formula & space group & system & method & workfunction [eV] \\
\hline
V5Pd7 & C2/m & (100) surface, 8.1 Å film & PBEsol & 4.56 \\